DFT results

| compound | space group | case | functional | remark | result |
|---|---|---|---|---|---|
| rutile-type NiF2 | - | Cr_{Ni}, 1 in 8 | DFT (PBEsol) | not the ground state | lattice parameter along the a axis 4.640 Å; c 3.084 Å; mean distance between the dopant and its 6 nearest neighbours 1.927 Å; ΔV_atom/V_atom 1.254 % |
| rhombohedral ZnCdTe2 | #160 | Al_{Cd}, 25% Al | optB88-vdW | - | calculated largest E_g near the Fermi energy 0.564 eV; calculated energy gap between occupied and unoccupied states 0.000 eV |